First-principles data

Calculations on the Mn-doped Σ3 (111)[11̄0] coherent twin grain boundary of fcc Rh (sitting substitutionally on Rh positions, solute excess counted as 1.33 solute atoms per nm²) with r²SCAN + Landauer transport (remark: this method missed its lab check on pure metals' clean boundaries; what a magnetic solute adds depends strongly on the functional; may not be converged) yield a specific resistance of one spin channel alone (spin up) of 0.242 fΩ m² and a specific resistance of one spin channel alone (spin down) of 0.297 fΩ m².
With r²SCAN on r²SCAN+rVV10 geometries, we obtain for an N atom (bonded to H and 2 Si, and to W of the surface) of intact adsorbed SiMe3(NHSiMe3) on clean W(110) (surface coverage 0.88 nm⁻²) (remark: at best metastable, as a reacted form is lower) a Bader charge of N (ground state) of -1.91 e, a Bader charge of N (with the core hole, counting its charge) of -1.59 e and an adsorbate's gain of Bader electrons with the core hole (which overstates the charge transfer) of 0.46.
Calculations on the band of the symmetric N-H stretch of weakly hydrogen-bonded NH2 bonded to Hf and Si (one mode per cell) at the reacting site after the step N-H* + Hf(OMe)4 → N-Hf(OMe)3* + MeOH on β-Si₃N₄(0001) (NH₂: 6.0 nm⁻², NH: 6.0 nm⁻²) (in-plane cell area of 1.5 nm²) with DFT (PBEsol) (remark: the product may have lower forms) yield a mean length of the stretching bonds of 1.025 Å.
Calculations on an O atom (neighbours In at 2.09 Å (which has 5 O), In at 2.17 Å (6 O), In at 2.22 Å (5 O); 3.27 Å from the defect) at an O vacancy (charge +1; the missing O was bonded to 3 In; nearest metals In at 2.3 Å, In at 2.4 Å, In at 2.8 Å, In at 3.0 Å and In at 3.2 Å) in amorphous In-Zn oxide (In:Zn = 5:1) with r2SCAN meta-GGA (remark: not checked against measurements; a learned potential made the glass; it may ionize in a larger cell; this form is never the stable one in HSE06) yield an isotropic ¹⁷O hyperfine coupling of -50.2 MHz, a principal ¹⁷O hyperfine value (smallest in size) of -40.4 MHz, a principal ¹⁷O hyperfine value (middle in size) of -41.4 MHz and a principal ¹⁷O hyperfine value (largest in size) of -68.9 MHz.
With RPBE on rev-vdW-DF2 geometries, we obtain for single Bi atom on S-deficient freestanding monolayer 1H-TaS₂, one S atom removed from the top surface (remark: the same calculation in r2SCAN+rVV10 missed its lab check) a binding energy (at its deepest site, against the free atom, positive if bound) of 1.97 eV, an energy relative to the free atom (at the transition state for passing through) of 2.99 eV, an energy relative to an adatom on the pristine sheet (at its deepest site) of -0.53 eV and an energy relative to an adatom on the pristine sheet (at the transition state for passing through) of 4.43 eV.
With harmonic transition-state theory on RPBE//rev-vdW-DF2, we obtain for cyclo[C(CH₂CH₃)(SiH₃)CHCHCHCH]* → cyclo[C(CH₂CH₃)(SiH₂)CHCHCHCH]* + H* on Si-terminated IrSi(011) (b < a < c) (remark: a much lower path may exist; it probably has a faster way to split; only an estimate, as no saddle converged) a log10 of the forward rate constant in s⁻¹ (200 °C) of -2.0, a log10 of the forward rate constant in s⁻¹ (300 °C) of 0.6, a log10 of the forward rate constant in s⁻¹ (400 °C) of 2.4, a log10 of the backward rate constant in s⁻¹ (300 °C, per site at unit coverages) of -10.6 and a log10 of the reaction probability per collision from the gas (300 °C) of -17.8.
With r2SCAN meta-GGA, we obtain for an In atom (bonded to 6 O; 3.35 Å from the defect) at interstitial H (charge -1; as H on metal; nearest metals In at 1.9 Å, In at 1.9 Å, In at 2.5 Å, In at 2.8 Å and Zn at 3.3 Å) in a-InGaZnO (In:Ga:Zn = 5:1:3) (remark: not checked against measurements; a learned potential made the glass; usually not the lowest form at this charge; without the cell's charged background, about 0.2 eV higher per unit of positive charge; with the core hole its sign may differ) an initial-state In 1s binding-energy shift (relative to its element's mean in the defect-free film) of -0.10 eV and an initial-state In 1s binding-energy shift (relative to the same atom without the defect) of 0.06 eV.
With r²SCAN+rVV10, we obtain for wurtzite AlN with In on 4.17% of the cation sites and Gd on 4.17% of the cation sites (stress-free, one quasi-random Al44In2Gd2N48 cell) (remark: this method missed its lab check) an electromechanical coupling kt² of 7.0 %.
With r2SCAN meta-GGA, we obtain for the Hᵢ defect in Cu (space group #225) (energetically preferred site, H with 6 neighboring Cu) (remark: rough, from a coarse k-mesh) a relaxation volume of 2.9 Å³.
Calculations on a freestanding 0.8 nm (111) film of Co (space group #225) (4 monolayers, 300 K, transport along [101̄]) with r²SCAN on rescaled PBEsol geometries (remark: not checked against measurements; a lower magnetic state may have been missed) yield a ballistic conductance per width (Fermi level shifted by -0.2 eV) of 12.3 G₀/nm, a ballistic conductance per width (Fermi level shifted by -0.1 eV) of 13.3 G₀/nm, a ballistic conductance per width (Fermi level shifted by +0.1 eV) of 12.6 G₀/nm and a ballistic conductance per width (Fermi level shifted by +0.2 eV) of 12.2 G₀/nm.
Calculations on a C atom (bonded to 3 H and C) of intact adsorbed EtI on 0.5 ML O(3-fold hollow)/Mo(110)-(2×1) (surface coverage 0.89 nm⁻²) with r²SCAN on r²SCAN+rVV10 geometries yield a Bader charge of C (ground state) of 0.09 e, a Bader charge of C (with the core hole, counting its charge) of -1.12 e and an adsorbate's gain of Bader electrons with the core hole (which overstates the charge transfer) of 0.44.
Calculations on low-temperature LaIr₂Si₂ (at the r2SCAN equilibrium geometry) with r²SCAN with spin–orbit coupling + Boltzmann transport with a constant mean free path (remark: not checked against measurements) yield a transverse orbital magnetoresistance Δρ/ρ (averaged over three axes, with field times mean free path at 100 T nm) of 0.36 %, a transverse orbital magnetoresistance Δρ/ρ (averaged over three axes, with field times mean free path at 1000 T nm) of 16 %, a longitudinal orbital magnetoresistance Δρ/ρ (averaged over three axes, with field times mean free path at 100 T nm) of 0.19 % and a longitudinal orbital magnetoresistance Δρ/ρ (averaged over three axes, with field times mean free path at 1000 T nm) of 12 %.